First-principles data

Calculations on Ca2Cl8NaTi [No. 10] with r2SCAN+U+rVV10 yield a distance between the nearest titanium and chlorine atoms of 2.42 angstrom, a distance between the nearest sodium and chlorine atoms of 2.65 angstrom and a distance between the nearest calcium and chlorine atoms of 2.66 angstrom.

Calculations on HfRb3S8Sc3 [No. 166] with r2SCAN+rVV10 yield a distance between the nearest hafnium and sulfur atoms of 2.56 angstrom, a distance between the nearest scandium and sulfur atoms of 2.59 angstrom and a distance between the nearest rubidium and sulfur atoms of 3.26 angstrom.

With r2SCAN+rVV10, we obtain for Ba6NPt [No. 162] a distance between the nearest barium and nitrogen atoms of 2.78 angstrom and a distance between the nearest barium and platinum atoms of 3.05 angstrom.

Calculations on ordered Ta0.0625Nb0.9375 [No. 65] with r2SCAN yield a minimum Nb–Nb interatomic distance of 2.85 angstrom and a distance between the nearest tantalum and niobium atoms of 2.86 angstrom.

With r2SCAN+rVV10, we obtain for CdC2O4·3H2O [No. 2] a distance between the nearest hydrogen and oxygen atoms of 0.97 angstrom, a distance between the nearest carbon and oxygen atoms of 1.25 angstrom and a distance between the nearest cadmium and oxygen atoms of 2.28 angstrom.

With r2SCAN, we obtain for CoIr2Rh [No. 139] a distance between the nearest cobalt and iridium atoms of 2.66 angstrom and a distance between the nearest rhodium and iridium atoms of 2.66 angstrom.

With r2SCAN, we obtain for CrFeIr2 [P4/mmm] a distance between the nearest iron and iridium atoms of 2.60 angstrom and a distance between the nearest chromium and iridium atoms of 2.68 angstrom.

With r2SCAN+rVV10, we obtain for SbSe6Sn3 [No. 11] a distance between the nearest tin and selenium atoms of 2.70 angstrom and a distance between the nearest antimony and selenium atoms of 2.75 angstrom.

With r2SCAN+rVV10, we obtain for Cl5Rb7Te [No. 63] a distance between the nearest rubidium and chlorine atoms of 3.17 angstrom and a distance between the nearest rubidium and tellurium atoms of 3.49 angstrom.

Calculations on CuF6NiTl2 [No. 123] with r2SCAN+U yield a distance between the nearest copper and fluorine atoms of 2.00 angstrom, a distance between the nearest nickel and fluorine atoms of 2.00 angstrom and a distance between the nearest thallium and fluorine atoms of 2.84 angstrom.

With r2SCAN, we obtain for CuGa3La [No. 119] a minimum Ga–Ga interatomic distance of 2.52 angstrom, a distance between the nearest copper and gallium atoms of 2.53 angstrom and a distance between the nearest lanthanum and gallium atoms of 3.26 angstrom.

With r2SCAN, we obtain for AgBaGaMg2 [No. 107] a distance between the nearest silver and gallium atoms of 2.68 angstrom, a distance between the nearest magnesium and gallium atoms of 2.79 angstrom and a distance between the nearest barium and gallium atoms of 3.62 angstrom.